Computed values

When a neutral vacant silver site in AgBGeO₄ (space group I-4) (pure-element reservoirs, 28-atom supercell) is calculated with DFT-r2SCAN, the defect formation energy is 0.98 eV. When a neutral tantalum antisite on the tungsten site (site 2 of 3) in Ta₃W₂Mo (space group Cmmm) (pure-element reservoirs, 36-atom supercell) is calculated with PET-OMat-S (machine-learned potential), the defect formation energy is 0.28 eV. When a neutral oxygen interstitial defect in ThP₂S₆ (space group P4₂/m) (pure-element reservoirs, 36-atom supercell) is calculated with r2SCAN+D3(BJ)-ATM, the defect formation energy is -2.01 eV. We ran r2SCAN+D3(BJ)-ATM on a neutral Si vacancy (5-fold site) in ZrPd2Si2 (space group Cmc21) (30-atom cell, from the pure elements) and found that its defect formation energy is 2.19 eV. When a neutral Ti vacancy (next to 3 Ti, 12 Zn and 1 Zr) in ZrTi3Zn8 (space group P3m1) (36-atom cell, from the pure elements) is calculated with DFT-r2SCAN, the defect formation energy is 2.57 eV. We ran DFT-r2SCAN on a neutral Cu-on-Ni antisite (site 2 of 4) in RhNi4CuAl6 (space group Amm2) (24-atom cell, from the pure elements) and found that its defect formation energy is 0.84 eV. We ran PET-OMat-S (machine-learned potential) on a neutral Si-on-Co antisite in HfCoSi (space group P4/nmm) (24-atom cell, from the pure elements) and found that its defect formation energy is 1.08 eV. When a neutral vacant zirconium site in YZr₂Ga₉ (space group P4/mmm) (pure-element reservoirs, 24-atom supercell) is calculated with DFT-PBEsol (remark: doubtful), the defect formation energy is 2.21 eV. We ran DFT-HSE06 on a neutral vacant rubidium site (site 1 of 3) in FrRb₃Te₂ (space group P-4m2) (pure-element reservoirs, 24-atom supercell) (remark: doubtful: it includes the strain energy of another functional's geometry) and found that its defect formation energy is 2.69 eV. When a neutral gallium antisite on the antimony site in Sc₁₀Ga₃Sb₃ (space group P-62m) (pure-element reservoirs, 32-atom supercell) is calculated with DFT-PBEsol, the defect formation energy is 0.97 eV. We ran DFT-r2SCAN on a neutral vacant fluorine site in ZrVO₄F (space group C2/m) (pure-element reservoirs, 28-atom supercell) and found that its defect formation energy is 4.23 eV. We ran OFR2 on a neutral Mn vacancy in Ag2MnGeS4 (space group I-4) (32-atom cell, from the pure elements) (remark: doubtful: it includes the strain energy of another functional's geometry) and found that its defect formation energy is 2.71 eV. We ran DFT-HSE06 on a neutral zinc antisite on the cadmium site in a sheet of CdZn₂Se₃ (pure-element reservoirs, 36-atom supercell) (remark: doubtful: it includes the strain energy of another functional's geometry) and found that its defect formation energy is -0.42 eV. When a neutral arsenic antisite on the gallium site (next to 2 As and 2 Sb) in Ga₂Al₂AsSb₃ (space group Pmm2) (pure-element reservoirs, 32-atom supercell) is calculated with PET-OMat-S (machine-learned potential), the defect formation energy is 1.20 eV. When a neutral O vacancy in Cs2UO2Cl4 (space group C2/m) (36-atom cell, from the pure elements) is calculated with SevenNet-l3i5+D3(BJ) (machine-learned potential), the defect formation energy is 3.63 eV. When a neutral vacant chlorine site in antarcticite (CaH₁₂O₆Cl₂) (pure-element reservoirs, 42-atom supercell) is calculated with DFT-r2SCAN, the defect formation energy is 4.59 eV. When a neutral vacant silicon site in LaRh₂ZnSi (space group P4/nmm) (pure-element reservoirs, 30-atom supercell) is calculated with DFT-r2SCAN, the defect formation energy is 3.59 eV. When a neutral vacant sulfur site (site 1 of 6) in MgCd₂S₃ (space group Cm) (pure-element reservoirs, 36-atom supercell) is calculated with PET-OMat-S (machine-learned potential), the defect formation energy is 3.55 eV. When a neutral Pd vacancy (site 3 of 5) in ScVPd14 (space group P4/mmm) (32-atom cell, from the pure elements) is calculated with DFT-PBEsol, the defect formation energy is 1.87 eV. We ran DFT-HSE06 on a neutral native germanium interstitial in Ge₅Si₂C₉ (space group Pm) (pure-element reservoirs, 32-atom supercell) (remark: doubtful: it includes the strain energy of another functional's geometry) and found that its defect formation energy is 3.10 eV. We ran DFT-r2SCAN on a neutral Pd vacancy (13-fold site) in Pd2Sn (space group P-62m) (27-atom cell, Sn-rich) and found that its defect formation energy is 0.40 eV. We ran r2SCAN+rVV10 on a neutral O interstitial in SnB2TiO6 (space group R-3) (40-atom cell, from the pure elements) (remark: doubtful: it includes the strain energy of another functional's geometry) and found that its defect formation energy is -1.01 eV. When a neutral vacant bismuth site (next to 3 Ca and 4 Zn) in Ca₂Zn₂Bi₃ (space group P-1) (pure-element reservoirs, 28-atom supercell) is calculated with r2SCAN+rVV10, the defect formation energy is 1.76 eV. We ran optB86b-vdW on a neutral O vacancy (next to 2 Ge) in Sr2GeO4 (space group I4/mmm) (35-atom cell, from the pure elements) (remark: doubtful: it includes the strain energy of another functional's geometry) and found that its defect formation energy is 4.81 eV.